{"formula": "[Ca(NH2OH)(OH)(H2O)6]⁺ in aqueous solution", "case": "dodecahedral, singlet, ligand bound by 1 amine N, protonated at O on N; ligand, in any protonation state: hydroxylamine", "xc": "B3LYP-D4/C-PCM with 12 explicit outer waters", "average Ca–N(amino) bond distance [Å]": 2.671, "⟨r(Ca–O_OH)⟩ [Å]": 2.369, "mean calcium–oxygen distance for inner-sphere water ligands [Å]": 2.535, "H-bond count with outer waters (solute as donor)": 10, "number of H-bonds accepted by the solute from the outer waters": 5}